Computed values

Si₀.₅Ge₀.₅(100)-(2×1), with one Cl on each dimer atom, etch step (*Si)2GeCl2 + Cl2(g) → (*Si)GeCl3 + *SiCl (Cl2 breaking the Ge-Si back bond; once the site has reacted with 1 Cl2), 1.22 nm² cell, Ge site starting with 2.14 and 2.24 Å bonds to Cl and 2.37 and 2.46 Å bonds to Si
functional: RPBE//r²SCAN+rVV10
remark: not checked against measurements; includes the strain of a crowded layer; one random arrangement of the alloy
binding energy of the reactant on the surface before reaction (negative if bound): 0.17 eV
reaction energy referenced to the separated reactants: -1.31 eV

cubic GaAs (#216), S solute atom at an As lattice site, coherent TB on (111),, rotation twin, q = +1
functional: HSE06 on r²SCAN geometries (VASP)
remark: not checked against measurements; uncertain by about 0.005 eV from the potential step across the fault
dopant segregation energy at the site closest to the fault plane, taken from the side of the polar fault with the lower dopant energy, negative values meaning segregation is favored: -0.018 eV

Ga₂O₃ in the amorphous state, O atom (bonded to 3 Ga at 1.82 to 1.93 Å), no defects, quench #4
functional: LAK on r²SCAN geometries
remark: such values missed their lab check; a learned potential made the glass
oxygen-17 quadrupolar coupling C_Q: 3.52 MHz

C_O in the Mo(110)/a-Al₂O₃/Mo(110) stack, in amorphous Al₂O₃, 7.9 Å from the outermost electrode layer at interface 1, site with 3 Al nearest neighbours, areal density 8.9×10¹³ cm⁻²
functional: LAK
remark: one site in one model; includes another atom's leaving its site; unstable Bader basins
ΔN_Bader of the electrode due to the defect (positive for electrons gained): -0.02
carbon Bader charge: -1.85 e

non-crystalline In–Ga–Zn oxide with [In]:[Ga]:[Zn] = 4:2:3, O atom (neighbours Ga at 1.79 Å (which has 4 O), Zn at 2.03 Å (4 O), In at 2.06 Å (5 O); 2.32 Å from the defect) at an O vacancy (charge +2; the missing O was bonded to 2 In, 1 Ga and 1 Zn; nearest metals Ga at 2.1 Å, In at 2.4 Å, In at 2.5 Å, Zn at 2.7 Å and In at 3.0 Å)
functional: r²SCAN ΔSCF
remark: not checked against measurements; a learned potential made the glass; without the cell's charged background, about 0.2 eV higher per unit of positive charge
O 1s core-level shift (CLS) from the mean O binding energy in the pristine film: 0.38 eV

the gas-phase reaction Ti(NMe2)3(NiPr2) → Ti(NMe2)3 + NiPr2
functional: PBE0-D3(BJ)
initial-state Ti-N bond length for the ligand that is lost: 1.904 Å
total Mayer-Wiberg bond order to the leaving ligand: 0.97
relaxed force constant of the cleaved bond, before cleavage: 290 N/m
total Bader charge of the departing ligand in the reactant complex: -0.51 e
electronic dissociation energy to unrelaxed fragments: 373 kJ mol⁻¹

non-crystalline In–Ga–Zn oxide with [In]:[Ga]:[Zn] = 5:1:3, Ga atom (neighbours O at 1.80, 1.81, 1.82 and 1.96 Å; nearest metal Ga at 3.02 Å; 2.63 Å from the defect) at interstitial H (charge +1; as a hydroxyl; nearest metals Zn at 2.4 Å, In at 2.6 Å, Ga at 2.6 Å, In at 2.8 Å and In at 3.1 Å)
functional: r²SCAN ΔSCF
remark: not checked against measurements; a learned potential made the glass; without the cell's charged background, about 0.2 eV higher per unit of positive charge
Ga 2p core-level shift (CLS) from the mean Ga binding energy in the pristine film: 0.11 eV

SiC (P63mc), As on C's site at the quadruple Shockley stacking fault (4,4) on (0001), 4H polytype, Zhdanov numbers counted towards the Si face, charge +1
functional: HSE06 on r²SCAN geometries (VASP)
remark: not checked against measurements; uncertain by about 0.01 eV from the potential step across the fault
energy change on moving the guest from a bulk cubic site on its lower-energy side of the polar fault to the site nearest the fault plane (negative if bound): 0.138 eV
energy change on moving the guest from a bulk cubic site on its lower-energy side of the polar fault to the lowest-energy site near the fault (negative if bound): 0.106 eV

SiO₂ in the amorphous state, one H2 molecule, site of lowest insertion energy in one supercell, nearest atom of the unperturbed glass 3.03 Å from its center, tightest contact H–O 2.74 Å
functional: r²SCAN on r²SCAN+rVV10 geometries
remark: not checked against measurements; a learned potential made the glass
solution energy (relative to the free gas, negative if bound): -0.04 eV

gas-phase ion-pair dissociation e⁻ + TiCl₄(CO) → TiCl₃(CO)⁺ + Cl⁻ + e⁻
functional: ωB97M-V//ωB97X-D3(BJ)
remark: not checked against measurements
0 K thermochemical limit for the reaction: 7.86 eV

free pair of neutral iodine and lutetium atoms, lowest-energy state found, ratio of the interatomic potential to the unscreened nuclear repulsion
functional: scalar-relativistic r²SCAN
remark: not checked against measurements
Coulomb screening function at an internuclear distance of 0.9 Å: 0.00749
Coulomb screening function at an internuclear distance of 1 Å: 0.00537
Coulomb screening function at an internuclear distance of 1.1 Å: 0.00389
Coulomb screening function at an internuclear distance of 1.2 Å: 0.00283
Coulomb screening function at an internuclear distance of 1.3 Å: 0.00206
Coulomb screening function at an internuclear distance of 1.4 Å: 0.00152

amorphous Ta2O5, one H2O molecule, at one cell's bottleneck, centred 1.58 Å from the nearest atom of the undisturbed glass, closest contact H to O 1.45 Å, at the transition state
functional: r²SCAN+rVV10
remark: a learned potential made the glass; bonds of the glass change; for the intact gas, which may also react with the glass; the gas reacts beyond the saddle; one of the path's saddles is unconfirmed, so the barrier may be too low; a lower path may be missing
molecular Bader charge: 0.03 e
internuclear distance of the longest bond in the molecule: 1.000 Å
max. glass-atom displacement: 0.78 Å
glass-network distortion energy ΔE_dist: 2.00 eV

fragmentation Ta(NH₂)F₃(a) → TaF₃(a) + NH₂(a) on (101̄1)-oriented ε-TaN with nitrogen termination
functional: optB88-vdW//rev-vdW-DF2
remark: the same calculation in rev-vdW-DF2 missed its lab check
barrier height from the adsorbed reactant to the transition state: 0.70 eV

Al(CH₃)₃* + TaI₅* → Al(CH₃)₃I* + TaI₄* step on the (110) surface of Al₃Ta with Al termination
functional: optB88-vdW//rev-vdW-DF2
remark: this method puts whole depositions too far uphill
ΔE_rxn (species adsorbed separately): -0.95 eV

Ge3≡Ge• dangling bond near the GeO₂/Ge(001) interface, 0.8 Å from interface 1 on the Ge side
functional: HSE06 hybrid DFT
remark: one site in one model
spin-only total magnetic moment of the supercell, charge state +1: 0.00 μB
length of the shortest bond formed by the Ge atom, with Ge, in the +1 charge state: 2.387 Å
IAO partial charge on Ge (charge state +1): 0.23 e

wz-Al₀.₇₅Sc₀.₂₅N:Mg,Hf with 4.17% Mg and 4.17% Hf as percentages of all cation sites, cell and ions relaxed to zero stress, single Al₃₂Sc₁₂Hf₂Mg₂N₄₈ SQS cell
functional: r²SCAN+rVV10
ε11^S (static, ⊥ c): 9.28
static dielectric constant parallel to c at constant strain, ε∥^S: 12.63

monoclinic InGaZnO₄ (#10), vacancy-Si pair (V_Ga–Si_Ga), Ga and Zn ordered in rows, charge -1, spin 1/2, about C1 symmetry, nucleus: Zn with 4 O at 1.91 to 2.01 Å, 2.27 Å from the atom with the most spin
functional: HSE06 hybrid DFT
remark: this charge is never the stable one
CQ(⁶⁷Zn): -15.0 MHz
electric field gradient asymmetry parameter: 0.59
local spin population from Voronoi analysis: 0.017 electrons
local s-channel spin population (PAW-sphere projection): -0.007 electrons
p-orbital spin population in the atom's PAW sphere: -0.006 electrons
Nd↑ − Nd↓ in the atom's PAW sphere: 0.030 electrons

reaction MnH(CO)₃(g) → Mn(CO)₃(g) + H(g)
functional: CCSD(T)//ωB97X-D3(BJ)
remark: not checked against measurements; some of this molecule's thresholds have a large triples correction; a ground state's spin is unsure; spin-contaminated
ΔE_diss(0 K): 2.59 eV

the gas-phase dissociation V(NH2)2 → V(NH2) + NH2
functional: B2GP-PLYP-D3(BJ)//ωB97X-D3(BJ)
remark: not checked against measurements
ΔE_diss(0 K): 3.77 eV

breakdown of Ru(C₂H₅)(CO) already adsorbed on ruthenium (101̄5) into Ru(C₂H₅)* and CO*
functional: harmonic transition-state theory on r²SCAN+rVV10//rev-vdW-DF2
remark: the same calculation in rev-vdW-DF2 missed its lab check on barriers
decadic logarithm of the forward rate coefficient in s⁻¹ at 200 °C: 11.8
decadic logarithm of the forward rate coefficient in s⁻¹ at 300 °C: 12.0
decadic logarithm of the forward rate coefficient in s⁻¹ at 400 °C: 12.2
log10 of the reverse rate coefficient in s⁻¹ per surface site at 300 °C, for unit coverages of the reacting species: 9.5

a single Cu adatom on bare β-Mo2N(001)
functional: r²SCAN+rVV10
remark: this method missed its lab check on barriers; the slab's magnetism may be an artefact
lowest hopping diffusion barrier: 1.031 eV
surface migration energy by the hopping mechanism, second easiest direction: 1.077 eV

surface reaction AlH₂I_ads → AlHI_ads + H_ads on single-crystal Mo(110)
functional: harmonic transition-state theory on rev-vdW-DF2
remark: this method missed its lab check on barriers
common logarithm of the reaction probability per molecule striking the surface from the gas at 300 °C: 0.0

non-crystalline In–Ga–Zn oxide with [In]:[Ga]:[Zn] = 1:4:1, Ga atom (neighbours O at 1.85, 1.87, 1.89, 2.00 and 2.17 Å; nearest metal Ga at 2.92 Å; 4.64 Å from the defect) at an O vacancy (charge +1; the missing O was bonded to 1 In, 2 Ga and 1 Zn; nearest metals Ga at 1.8 Å, In at 2.3 Å, Zn at 2.7 Å, Ga at 2.8 Å and Zn at 3.2 Å)
functional: r2SCAN meta-GGA
remark: a learned potential made the glass; this form is never the stable one in HSE06
l = 0 component of the spin population in the atom's PAW augmentation sphere: 0.007 electrons
p-orbital spin population in the atom's PAW sphere: 0.005 electrons
atomic d spin population ρd within the PAW radius: 0.001 electrons

a 3-atom Ir cluster on monolayer WS2, unreacted with the surface
functional: r²SCAN+rVV10
remark: this method missed its lab check
energy of the heaped or upright form less the flat-lying form: -0.50 eV

CH₂CHCH₂NC* on the Ni-terminated δ-Ni₂Si(100) surface (axes b < a < c)
functional: optB88-vdW//rev-vdW-DF2
remark: the same calculation in rev-vdW-DF2 missed its lab check
formation energy taking CH₄(g), NH₃(g) and H₂(g) as reference states: 4.17 eV

gaseous NI3⁻, doublet, anion of: nitrogen triiodide
functional: ωB97X-D3(BJ)
smallest nitrogen–iodine internuclear separation (central atom to ligand): 2.167 Å
longest N(center)–I(ligand) distance: 2.194 Å
min ∠I-N-I: 111 degrees
largest angle subtended at N by two I atoms: 112 degrees

oxygen vacancy (V_O) close to the interface between amorphous Al₂O₃ and amorphous InGaZn₄O₇, 1.3 Å into the amorphous Al2O3 from interface 2, total charge +2, reaction: H in the O vacancy + H on a nearby anion → the vacancy + H2
functional: HISS + transition-state theory with a kT/h prefactor
remark: one path at one site in one model; may include a change elsewhere in the stack; the reactants have a lower arrangement; not checked against measurements
log10 of the forward rate constant (s⁻¹) from the ZPE-corrected barrier at 125 °C: 5.8
log10 of the forward rate constant (s⁻¹) from the ZPE-corrected barrier at 400 °C: 8.9

NH₂/NH-terminated amorphous Si₃N₄ (4.3 NH₂/nm², 4.3 NH/nm²), 1,3-dimethylimidazol-2-ylidene adsorbed, slab cell with a surface area of 1.16 nm²
functional: transition-state theory on ωB97M-V//r²SCAN+rVV10
remark: not checked against measurements; one patch of a glass that a learned potential made; the slab has a lower form
Arrhenius desorption activation energy of the intact molecule at 250 °C: 0.90 eV
decadic logarithm of the molecular desorption rate constant in s⁻¹ at 150 °C: 5.6
decadic logarithm of the molecular desorption rate constant in s⁻¹ at 250 °C: 7.7
decadic logarithm of the molecular desorption rate constant in s⁻¹ at 350 °C: 9.1
decadic logarithm of the molecular desorption rate constant in s⁻¹ at 450 °C: 10.0

H-decorated N_O defect in the near-interface region of a-Al₂O₃ on bixbyite In₂O₃(001), 0.1 Å inside the bixbyite In₂O₃ layer, measured from interface 1
functional: HISS
remark: one site in one model; includes a wider rearrangement of the stack; not checked against measurements
passivation reaction energy with respect to H₂ molecules, with the Fermi level at midgap of bixbyite In₂O₃ (negative = exothermic): -1.89 eV

wurtzite AlN (P63mc), vacancy of Al next to interstitial H, charge +1, spin 3/2, about Cs symmetry, nucleus: Al with 4 N at 1.87 to 1.88 Å, 1.88 Å from the atom with the most spin, mean of 2 alike, the lower in isotropic coupling's size of 2 such
functional: HSE06 hybrid DFT
remark: a state with opposed spins is lower; the ground state is unsure; the isotropic part lacks core polarization
smallest-magnitude principal component of A(²⁷Al): -8.50 MHz
intermediate-magnitude principal value of the ²⁷Al hyperfine tensor: -9.63 MHz
largest-magnitude principal value of the ²⁷Al hyperfine tensor: -9.90 MHz

gas-phase dissociation RhCp(CO)(py)⁻ → Rh(CO)(py)⁻ (rearranged) + Cp, py: pyridine
functional: ωB97M-V//ωB97X-D3(BJ)
remark: not checked against measurements; far from the other functionals
dissociation energy at 0 K: 2.37 eV

wz-AlN:Zn,Zr with 8.33% Zn and 8.33% Zr as percentages of all cation sites, (0001) film, 0% biaxial strain, one Al₄₀Zn₄Zr₄N₄₈ SQS, single-domain
functional: DFT (PBEsol)
remark: the same calculation in r2SCAN+rVV10 missed its lab check
piezoelectric strain coefficient d33,f of a clamped thin film, normal to the film plane: 6.30 pm/V